Task: estimate the r2SCAN result for a dilute solid solution of tungsten in Ta4SiC2 (Cmcm, #63).
Answer: ΔH_sol(W) 0.19 eV, enthalpy of solution of W at saturation 0.68 eV and change in supercell volume due to one W atom -2.3 Å3

Q: What does r2SCAN give for a dilute solid solution of tungsten in Hf6C2N3 (P-31m, #162)?
A: The ΔH_sol(W) is 1.89 eV, the enthalpy of solution of W at saturation is 2.07 eV and the change in supercell volume due to one W atom is -5.2 Å3.

Task: estimate the LDA result for a dilute solid solution of tungsten in Hf3ZrN (Cm, #8).
Answer: ΔH_sol(W) 1.18 eV, enthalpy of solution of W at saturation 1.40 eV and change in supercell volume due to one W atom -7.7 Å3

Q: What does r2SCAN give for a dilute solid solution of tungsten in HfNbC (Pmn2_1, #31)?
A: The ΔH_sol(W) is 0.67 eV, the enthalpy of solution of W at saturation is 0.78 eV and the change in supercell volume due to one W atom is -6.7 Å3.

Task: estimate the r2SCAN result for a dilute W solute in Hf2Zr2N3 (C2/m).
Answer: ΔH_sol(W) 2.37 eV, enthalpy of solution of W at saturation 2.53 eV and change in supercell volume due to one W atom -5.0 Å3

Task: estimate the r2SCAN result for a dilute solid solution of tungsten in Ta5Ru6Rh (Immm, #71).
Answer: ΔH_sol(W) -0.12 eV, enthalpy of solution of W at saturation -0.12 eV and change in supercell volume due to one W atom 1.8 Å3

Task: estimate the r2SCAN result for a dilute W solute in Mo2C (P-31m).
Answer: ΔH_sol(W) 0.11 eV, enthalpy of solution of W at saturation 0.15 eV and change in supercell volume due to one W atom 0.1 Å3

Q: What does r2SCAN give for a dilute W solute in C40 TiSi2 (P6222)?
A: The ΔH_sol(W) is -1.31 eV, the enthalpy of solution of W at saturation is -0.31 eV and the change in supercell volume due to one W atom is -3.2 Å3.

Q: What does r2SCAN give for a dilute solid solution of tungsten in Ti6CN2 (P4_2/mnm, #136)?
A: The ΔH_sol(W) is 1.09 eV, the enthalpy of solution of W at saturation is 1.17 eV and the change in supercell volume due to one W atom is -1.1 Å3.

Task: estimate the r2SCAN result for a dilute solid solution of tungsten in Hf6C (P-31m, #162).
Answer: ΔH_sol(W) 1.07 eV, enthalpy of solution of W at saturation 1.31 eV and change in supercell volume due to one W atom -8.5 Å3

Task: estimate the r2SCAN result for a dilute solid solution of tungsten in ordered Ta0.5Nb0.5C (R-3m, #166).
Answer: ΔH_sol(W) 0.50 eV, enthalpy of solution of W at saturation 0.85 eV and change in supercell volume due to one W atom -2.0 Å3

Task: estimate the r2SCAN result for a dilute W solute in Sc3Hf5N8 (R-3m).
Answer: ΔH_sol(W) 1.45 eV, enthalpy of solution of W at saturation 1.45 eV and change in supercell volume due to one W atom -3.7 Å3

Q: What does r2SCAN give for a dilute solid solution of tungsten in Zr4BN3 (Pm-3m, #221)?
A: The ΔH_sol(W) is 2.68 eV, the enthalpy of solution of W at saturation is 2.70 eV and the change in supercell volume due to one W atom is -5.9 Å3.

Task: estimate the r2SCAN result for a dilute solid solution of tungsten in YHf3N4 (P6_3/mmc, #194).
Answer: ΔH_sol(W) 2.13 eV, enthalpy of solution of W at saturation 2.13 eV and change in supercell volume due to one W atom -2.3 Å3